{"formula": "GaAlO3", "sg": "Cm", "case": "under biaxial strain of -1.6% in the (100) plane", "xc": "PBEsol", "volume [Å³/atom]": 9.9}